Calculated properties

rocksalt tantalum monocarbide in Fm-3m, no. 225; r2SCAN meta-GGA (remark: without LO-TO splitting); highest optical phonon frequency at Γ: 541 cm^-1
Fe11Si5 in Pm-3m, no. 221, Si 2p core level, reference: silicon, in space group 227; r2SCAN meta-GGA; core-electron binding energy (CEBE) measured from the Fermi level: 99.37 eV; shift in binding energy: 0.58 eV; core-level shift in the initial-state approximation: 0.64 eV; screening contribution to ΔEB: -0.07 eV
Ag4SrSb2 in R-3m, no. 166, mobile holes (h⁺); HSE06 with spin–orbit coupling; S at carrier concentration 1e+18 cm⁻³ and T = 300 K: -15 uV/K; S at carrier concentration 1e+19 cm⁻³ and T = 300 K: -14 uV/K; S at carrier concentration 1e+20 cm⁻³ and T = 300 K: -13 uV/K; S at carrier concentration 1e+21 cm⁻³ and T = 300 K: 11 uV/K
Na2LiN3H6 in P4_2/m, no. 84; r2SCAN meta-GGA; minimum nitrogen–hydrogen bond distance d_min: 1.02 Å; minimum lithium–nitrogen bond distance d_min: 2.01 Å; minimum sodium–nitrogen bond distance d_min: 2.51 Å
tellurium dioxide in P-1, no. 2, n-type carriers; r2SCAN with spin–orbit coupling; max. power factor/τ (T = 300 K): 13 ×10¹⁰ W/(m K² s); max. power factor/τ (T = 600 K): 29 ×10¹⁰ W/(m K² s); max. power factor/τ (T = 900 K): 37 ×10¹⁰ W/(m K² s)
Cr2CaBa2O6 in I4/mmm, no. 139; r2SCAN+U and HSE06; ε∞: 4.36; ionic part of the relative permittivity: 12.6; index of refraction: 2.09; refractive index anisotropy (Δn): 0.185; below-gap reflectance: 0.124; electronic dipole polarizability: 19.6 Å³ per formula unit
Cu2ZnGeSe2S2 in Fmm2, at 600 K; r2SCAN meta-GGA; median mean free path (MFP) of heat-conducting phonons: 64 nm; median group velocity of heat-carrying phonons: 2.5 km s⁻¹; median lifetime of heat-carrying phonons: 22 ps
GaSm3O6 in Cmc2_1, no. 36; r2SCAN meta-GGA; low-frequency dielectric constant: 13.9
SrCF in C2/m, no. 12; HSE06 hybrid DFT; ε∞: 2.65; index of refraction: 1.63; refractive index anisotropy (Δn): 0.080; below-gap reflectance: 0.057; electronic dipole polarizability: 4.49 Å³ per formula unit
ZnAlPSe in R3m, holes; r2SCAN with spin–orbit coupling; maximum power factor per unit relaxation time (PF/τ) for Seebeck magnitudes ≥ 100 μV/K at 300 K: 11 ×10¹⁰ W/(m K² s)
VCr2AlO6 in R3, no. 146, 600 K; r2SCAN+U; single-grain lattice thermal conductivity κl (a axis, 100 nm grain): 7.6 W/(m K); κL along b in a single 100 nm grain: 7.6 W/(m K); c-axis κph within one 100 nm crystallite: 8.1 W/(m K)
Al3Ca3N5 in P-1, no. 2; r2SCAN meta-GGA; low-frequency dielectric constant: 16.2